When a neutral Mg-on-Ba antisite in Ba2Mg3Al (R-3m) (24-atom cell) is calculated with LAK, the DOS near EF (about ±0.4 eV) is 0.680 states/eV per atom.
We ran PET-MAD-S 1.6 (machine-learned potential) on RhPdZnAl (P4mm) and found that its minimum optical phonon frequency ω_min at the Γ point (imaginary modes negative) is 118.7 cm^-1.
We ran BEEF-vdW on the (010) face of KRuO3 (P2_1/c) (8.2 Å slab) (remark: doubtful: the cells may be in different spin or electronic states, so their differences needn't come from the stated change) and found that its net spin moment is 0.07 Bohr magnetons per atom.
When Ga_As[0] (site 3 of 5) in In2Ga4As5Sb (Pm) (48 atoms per supercell) is calculated with PBEsol, the theoretical electronic gap between occupied and empty levels is 0.000 eV.